When wurtzite ZnSe (P63mc) (+0.75% biaxial strain in the (0001) plane) is calculated with PBEsol, the reciprocal of the direction-averaged inverse hole effective mass is 0.238 m_0, the strain energy is 0.876 meV per atom and the average in-plane stress (tensile positive) is 0.970 GPa. Measurements on unstrained ZnSe (phase not stated) find a hole mass of 0.6 m_e (300 K, zincblende and wurtzite not distinguished). We ran r2SCAN on ZnV2O6 (C2) (+1.6% biaxial strain in the (001) plane) (remark: doubtful: this method may have relaxed the cell to another structure than the given one) and found that its reciprocal of the direction-averaged inverse hole effective mass is 2.196 m_0. We ran rev-vdW-DF2 on Sc2Ge2Te5 (P-3m1) and found that its reciprocal of the direction-averaged inverse hole effective mass is 1.101 m_0. We ran RPBE on InBe2N2Cl (P-6m2) (constrained to the Be2YN2Cl lattice) (remark: doubtful) and found that its reciprocal of the direction-averaged inverse hole effective mass is 0.944 m_0. When a sheet of WSe2 (-0.5% biaxial strain in its plane) is calculated with r2SCAN, the reciprocal of the direction-averaged inverse hole effective mass is 0.425 m_0, the strain energy is 0.937 meV per atom and the mean in-plane stress (σxx + σyy)/2 (negative in compression) is -0.799 N/m. When ordered PbS0.5Te0.5 (Pmm2) ((100) biaxial strain, ε = +3%) is calculated with PBE, the reciprocal of the direction-averaged inverse hole effective mass is 0.145 m_0. We ran PBE+D3(BJ) on CuP2SbSe6 (P-31c) ((11-20) biaxial strain, ε = +0.8%) (remark: doubtful) and found that its reciprocal of the direction-averaged inverse hole effective mass is 0.415 m_0. We ran LDA on ZnSnTe2 (R3m) and found that its reciprocal of the direction-averaged inverse hole effective mass is 0.264 m_0.